Calculated properties

| formula | symmetry | case | functional | remark | result |
|---|---|---|---|---|---|
| OH,H-passivated GaN(10-10) (1 OH per outermost Ga, 1 H per outermost N) | - | recoil ejection of OH from the surface, entire OH fragment knocked perpendicularly away from the surface, initially held by 1 O–Ga bond with its O atom 0.48 Å lower than the highest atom, lateral cell area 0.99 nm², 0 K | PBEsol on r²SCAN geometries | not checked against measurements | frozen-atom removal energy (to take neutral OH far away with every atom frozen) 5.22 eV |
| V_Si near the fully strained Si0.5Ge0.5/Si(001) heterointerface | - | 2.1 Å from interface 1 on the Si0.5Ge0.5 side, at a site with 1 Ge and 3 Si nearest neighbours | TASK | one site in one model; shallow levels aren't counted | stable charge with the Fermi level at the VBM of Si0.5Ge0.5 0.00 e; stable charge with the Fermi level at the CBM of Si0.5Ge0.5 -2 e |
| the reaction SiH3Cl* → SiH3* + Cl* on Si-terminated IrSi(011) (axes b < a < c) precovered with 7.6 Si per nm² | - | 1.57 nm² cell | optB88-vdW//rev-vdW-DF2 | not checked against measurements; the surface itself rearranges | reaction energy (each species adsorbed separately) -0.93 eV |
| tantalum hemicarbide (Ta2C) | P-3m1, No. 164 | Cl bound to the Ta vacancy, Cl coordinated by 3 Ta and 3 C | r²SCAN | - | shortest Cl-Ta distance 2.45 Å; shortest Cl-C distance 2.83 Å; distance of Cl from the nearest ideal Ta site (a vacated one) 0.84 Å |
| monoclinic hafnia | P2_1/c, No. 14 | S-Ta pair (S_O–Ta_Hf), most stable geometry for each charge state | r²SCAN | the supercell may bias an open shell's anisotropy; not checked against measurements | lowest principal value of the elastic dipole (positive if it expands the crystal) (charge 0) -3.4 eV; middle principal value of the elastic dipole (positive if it expands the crystal) (charge 0) 4.8 eV; highest principal value of the elastic dipole (positive if it expands the crystal) (charge 0) 18.8 eV |
| hydrolysis of the Si-Si bond in SiH2(SiH3)-SiH3 (a cluster model of silicon) in aqueous solution | - | +4 explicit H2O, pure H2O, direct, no adduct, not the lowest path found | LC-ωPBE-D3(BJ)/SMD//B3LYP-D4 | this method missed its lab check | Gibbs energy barrier at 25 °C (largest rise from the reactants or any minimum reached first) 138.3 kJ/mol |
| an interstitial O at the 180° domain wall on (100) in polar orthorhombic (Pca21) Hf0.5Zr0.5O2 | - | with the tetragonal pattern reversed and the polar layers in register, cations ordered in planes that alternate along c, charge -2, defect at (0, 0, 0.5) of the non-polar parent's cell, one defect per 51 Å² of wall, wall moving with oxygen crossing the cation plane | r²SCAN on r²SCAN+rVV10 geometries | not checked against measurements; the extra O can hold its layer partly reversed; the wall slides freely from some places; a well on the path isn't counted; uncorrected for its images' field, which can attract the wall | highest overall climb for the wall to pass the defect (easier direction) 0.493 eV; highest overall climb for the wall to pass the defect (harder direction) 0.540 eV |
| pristine (110) face of NiAl | - | ordered monolayer of the amine C12H27N (R-NH2 → RNH2*, R = dodecyl), grafting density 4.33 molecules/nm², 1 per simulation cell | r²SCAN+rVV10 on rev-vdW-DF2 geometries | not checked against measurements | reaction energy per molecule (from the uncoated surface and the gas, negative if favourable) -1.71 eV; work function of the uncoated surface 4.90 eV |
| ZnF2 bulk phase | P42/mnm | etch reaction ZnF2(s) + 2 H2O(g) → Zn(OH)2(g) + 2 HF(g) | ωB97M-V//r²SCAN+rVV10 | only r2SCAN+rVV10 has a lab check's verdict | overall reaction energy per atom removed 3.36 eV |
| hydroxylated monoclinic ZrO2(001), with 7.5 bridging OH per nm² | - | surface O atom (bonded to H and 2 Zr, and to Ti of the adsorbate; 0.1 Å above the adsorbate-free surface's top heavy atom) beside the adsorbed product of the step O-H* + Ti(OiPr)4 → O-Ti(OiPr)3* + iPrOH, coverage 0.93 per nm² | PBEsol ΔSCF on r²SCAN+rVV10 geometries | its lab check passed, but had no case like this; the product may have lower forms | core-level O 1s binding energy (from the vacuum level of the adsorbate-free surface, calibrated to one measured line) 536.95 eV; core-level O 1s binding-energy shift (relative to the substrate's own line) 1.82 eV |
| pristine Mo(110) | - | band of the antisymmetric stretch of H bonded to Mo and Si (mixed with the symmetric stretch of H bonded to Mo and Si; the higher in wavenumber of 2 such; one mode per cell) at the reacting site before the step SiH2Cl* → SiH2* + Cl* (earlier: SiH2Cl2 dissociates at its bond to Cl), A_cell = 1.1 nm² | r²SCAN+rVV10 | not checked against measurements | infrared intensity (per cell, field normal to the surface) 3.9 km/mol |
| wurtzite aluminum nitride | - | Be-Ge pair (Be_Al–Ge_Al), most stable geometry for each charge state | r²SCAN | not checked against measurements | relaxation volume (charge +1, Fermi level at the valence band top) -1.4 Å³; relaxation volume (charge +1, Fermi level at the conduction band bottom) 5.4 Å³; slope of the formation energy with tensile biaxial strain in the (001) plane (charge +1, Fermi level at the valence band top) 160 meV/%; slope of the formation energy with tensile strain under uniaxial stress along [100] (charge +1, Fermi level at the valence band top, minimum over orientations) 54 meV/%; slope of the formation energy with tensile strain under uniaxial stress along [100] (charge +1, Fermi level at the valence band top, maximum over orientations) 60 meV/% |
| (101) face of α-cristobalite (SiO2) bearing 4.9 NH2 per square nanometre | - | reaction N-H* + MgCp2 → N-Mg(C5H5)* + CpH (first ligand exchange), lateral cell size 1.63 nm² | r²SCAN+rVV10 | the surface is metastable, as it has a lower form | zero-point correction to the activation barrier (from the adsorbed state) -0.12 eV; zero-point correction to the transition-state energy (relative to the separated reactants) -0.08 eV; zero-point correction to the reaction energy (from the separated reactants to the separated products) -0.02 eV |
| hydroxylated anatase TiO2(001), with 4.7 terminal OH per nm² | - | C atom (bonded to 3 H and C) of intact adsorbed BuNH2, coverage 0.78 per nm² | HSE06 ΔSCF on r²SCAN+rVV10 geometries | not checked against measurements; the real surface's full reconstruction is left out; at best metastable, as a reacted form is lower | core-level C 1s binding-energy shift (relative to C bonded to 3 H and C in gaseous BuNH2) -0.29 eV |
| α-AlF3(01-12) (CN = 5 site) | - | reaction Al(CH3COO)2* + F* → Al vacancy + AlF(CH3COO)2(g) at a top Al atom (originally bonded to 5 F), A = 1.92 nm² per surface cell | ωB97M-V//r²SCAN+rVV10 | not checked against measurements; a state may be metastable | desorption energy of the etch product 6.32 eV |
| a shorted capacitor of polar (Pca21) ZrO2 (111) between Ru(0001) electrodes | - | 6 cation planes thick, hcp Ru strained to fit the film, abrupt single-domain model, polarization counted from cubic fluorite, with 1/2 O removed and 1/2 N added for each outermost cation at its top interface, polarized away from the top interface | RPBE on r²SCAN+rVV10 geometries | not checked against measurements; includes any change in the interface's reconstruction | energy change from the stoichiometric interface (relative to O2 and N2 at 0 K, uncorrected) 2.28 eV per O replaced |
| lone Cu adatom on two epitaxial Ni monolayers strained to the in-plane lattice of the underlying Ru(0001) | - | - | transition-state theory on r²SCAN+rVV10 with PBEsol's prefactor | not checked against measurements; a lower route may have been missed; a lower site may have been missed; the adatom is metastable, as it's lower once it enters or rearranges the surface; it's partly embedded in the top layer; the added element's arrangement is assumed | rate per path of hopping in the easiest direction (25 °C) 2.6e+09 s⁻¹; rate per path of hopping in the easiest direction (100 °C) 1.2e+10 s⁻¹; rate per path of hopping in the easiest direction (250 °C) 6.5e+10 s⁻¹; rate per path of hopping in the easiest direction (400 °C) 1.7e+11 s⁻¹ |
| β-Si3N4(0001) with NH2 and NH coverages of 6.0 and 6.0 nm⁻² | - | band of the N-H stretch of weakly hydrogen-bonded NH bonded to two Si (2 modes per cell) at the reacting site before the step N-H* + B2H6 → N-B2H5* + H2, A_cell = 1.5 nm² | r²SCAN+rVV10 | - | mean length of the stretching bonds 1.021 Å; Cartesian force constant between the bond's two atoms (along the bond) 38.1 eV/Å²; hydrogen-bond length from H to N 2.24 Å |
| amorphous In-Ga-Zn-O (In:Ga:Zn = 2:1:1) | - | Zn atom (bonded to 5 O; 3.92 Å from the defect) at an O vacancy holding one H (charge -1; as H on metal; the missing O was bonded to 1 Ga and 2 Zn; nearest metals Zn at 1.6 Å, Ga at 1.6 Å, Zn at 2.6 Å, Zn at 2.7 Å and Zn at 3.4 Å) | r²SCAN | such values missed their lab check; a learned potential made the glass; it may ionize in a larger cell; metals trap two of the electrons, and in HSE06 such forms are almost never as stable as charge +1 | quadrupole coupling C_Q of ⁶⁷Zn -24.7 MHz; field-gradient asymmetry η 0.57 |
| bare Rh(111) surface | - | surface Rh atom (bonded to H and 9 Rh, and to N of the adsorbate; 0.1 Å above the adsorbate-free surface's top heavy atom) beside the adsorbed product of the step NH2* → NH* + H* (earlier: NH2 is adsorbed alone), surface concentration Γ = 1.01 nm⁻² | RPBE ΔSCF on r²SCAN+rVV10 geometries | the product may have lower forms | core-level Rh 3d5/2 binding energy (from the Fermi level, calibrated to one measured line) 307.17 eV; core-level Rh 3d5/2 binding-energy shift (relative to the substrate's own line) -0.05 eV |
| the reaction TiF4(g) + Si3H8(g) → TiSi2(s) + SiF4(g) + 4 H2(g) | - | - | RPBE//rev-vdW-DF2 | this method missed its lab check, putting depositions too far uphill | electronic reaction energy -0.71 eV; reaction free energy with each gas at 1 bar (200 °C) -2.01 eV; reaction free energy with each gas at 1 bar (300 °C) -2.24 eV; reaction free energy with each gas at 1 bar (400 °C) -2.49 eV |
| antipolar orthorhombic (Pbca) ZrO2 with La on 3.12% of the cation sites, Sc on 3.12% of the cation sites and compensating vacancies on 1.56% of the O sites | - | stress-free, one quasi-random Zr30LaScO63 cell | LDA | not checked against measurements | shortest edge of the pseudocubic cell 4.993 Å; middle edge of the pseudocubic cell 5.054 Å; longest edge of the pseudocubic cell 5.217 Å |
| CH3N(CH)CH3 adsorbate on the Al/Ru-terminated RuAl(110) facet | - | - | rev-vdW-DF2 | - | net Bader charge on the adsorbate -0.65 e; work function change on adsorption (one adsorbate per 1.01 nm²) -0.79 eV; highest harmonic wavenumber of the adsorbate 3020 cm-1 |
| hydrogen-terminated Ge(111) surface | - | reaction Si2Cl6(g) + H* → SiCl3* + SiHCl3(g) (exchange with a surface group; the two bonds swap partners) at a surface Ge atom, lateral cell area of 1.25 nm² | HSE06-D3(BJ)//r²SCAN+rVV10 with a ωB97M-V cluster correction | not checked against measurements | activation barrier (from the adsorbed state) 2.15 eV; transition-state energy (relative to the separated reactants) 1.68 eV; reverse barrier (from the adsorbed products) 2.92 eV; overall barrier (largest rise from any state to a later one, desorption included) 2.15 eV |